DFT results

HSE06 run on α-GaN, technetium at the gallium position, charge +2, spin 1, about C3v symmetry, nucleus: Ga with 4 N at 1.94 to 1.95 Å, 5.24 Å from the atom with the most spin finished: CQ(⁶⁹Ga) = -1.91 MHz, quadrupole asymmetry parameter = 0.00, spin density integrated over the atom's Voronoi cell = 0.000 electrons
DD-PBE0 on HSE06 geometries run on β-gallium sesquioxide [C2/m, #12], Be_Ga-Si_Ga pair, charge +1, spin 1/2, on the Ga site with 4 O at a mean 1.84 Å and the Ga site with 4 O at a mean 1.84 Å, about Cs symmetry, nucleus: Ga with 4 O at 1.83 to 1.87 Å, 3.37 Å from the atom with the most spin, mean of 2 alike finished: CQ(⁶⁹Ga) = 22.6 MHz, spin density integrated over the atom's Voronoi cell = 0.000 electrons